DFT results

tetragonal Nb2Se (space group P4/nmm, tetragonal), nanosheet, thickness 1 layer | r2SCAN+D3(BJ) | work function 3.99 eV
VCo2Ga (space group Fm-3m) | optB86b-vdW | density of states within about 0.4 eV of the Fermi level 0.728 states/eV per atom | spin polarisation near the Fermi level 43.28 % | largest spin moment on one atom 0.905 μB
rhombohedral MgPd4Sn2 (space group R-3m, rhombohedral) | r2SCAN | density of states within about 0.2 eV of the Fermi level 0.443 states/eV per atom
Y5Ir2 (space group P-1), Pd substituting for Ir, 1 in 8 | BEEF-vdW | density of states within about 0.4 eV of the Fermi level 1.048 states/eV per atom
rhombohedral ordered Sr2NBr0.5I0.5 (space group R-3m, rhombohedral), neutral point defect Sr_i, 32 atoms per supercell, pure elements as reference | PET-OMat-S+D3(BJ) (machine-learned potential) | defect formation energy 4.45 eV
orthorhombic Pd4Ag(001) surface (space group Immm, orthorhombic), 6.9 Å thick film | PBEsol | work function 5.01 eV
stannite copper zinc tin sulphide, point defect Pd_Zn, 1/4 substitution | r2SCAN (remark: doubtful: the moment doesn't fit the electron count, so bands are partly filled on this k-mesh) | net spin moment of the cell 0.621 μB | largest spin moment on one atom 0.202 μB
tetragonal CsO4Br(001) surface (space group I41/amd, tetragonal), 7.4 Å thick film | HSE06 | theoretical smallest direct gap 6.060 eV
tetragonal Ca2PtNiN (space group P4/mmm, tetragonal) | r2SCAN | lattice constant a 4.968 Å | lattice constant c 3.504 Å
Al2PAs (space group Pca21), (100) surface, 6.8 Å film | sX-LDA | theoretical band gap 2.08 eV
tetragonal Nb7Au (space group P4/mmm, tetragonal), neutral point defect B_i, gold-rich, 32 atoms/cell | PBEsol | defect formation energy 0.64 eV
Ir5Sn7 (space group I4mm), Sb substituting for Sn (site 2 of 3), 1 in 21 | vdW-DF | density of states within about 0.4 eV of the Fermi level 0.379 states/eV per atom